Simulation summary

Calculations on the reaction in which H2O2 in water oxidizes the germanium–silicon bond of the SiGe model cluster Ge(SiH3)(OH)2-SiH3 (1 further explicit water, etchant at 1 mol/L, multistep oxidation) with r²SCAN-D4/SMD//B3LYP-D4 (remark: this method missed its lab check) yield a G(product complex) − G(separated reactants) at 25 °C of -437.9 kJ mol⁻¹.

With optB86b-vdW on r²SCAN geometries, we obtain for a tantalum dopant on a copper site (Ta_Cu) in Al2Cu in I4/mcm (remark: not checked against measurements) a dissolution energy of Ta with elemental bulk Ta and Cu as reference states of 1.88 eV.

Calculations on a free-standing 0.64 nm thick (001) film of TiSi2 in Fddd (with a the shortest axis and c the longest, 3 atomic layers, with 5.1 O atoms/nm² adsorbed in an ordered layer on the top face, 300 K, current along [100]) with r2SCAN (remark: not checked against measurements) yield a ballistic conductance per unit width G/W of 2.65 G₀/nm, a ballistic electrical conductance divided by cross-section area of 0.321 ×10¹⁵ S/m², a ballistic conductance per unit area normalised by its bulk value of 0.480, a conductivity relative to bulk at the same constant relaxation time of 0.220 and a fraction of the adsorbate-free film's ballistic conductance along the same lattice direction of 0.522.

Calculations on Os on Pd(111) in pseudomorphic registry with RPBE (remark: the same calculation in r2SCAN+rVV10 missed its lab check on wetting; the slab's magnetism may be an artefact) yield a per-atom energy of deposited monolayer 1 relative to the unstrained bulk metal (negative if the film wets the substrate) of 1.17 eV, an energy cost per atom of growing monolayer 2 from strain-free bulk metal of -0.31 eV, a formation energy of the first monolayer per unit area, from the bulk metal and the bare substrate of 2.74 J m-2, an Eb(1 ML) = (E_slab + N E_atom − EML/slab)/N of 6.42 eV and a subsurface burial energy of the first monolayer, per atom (negative if burial is favored) of -0.67 eV.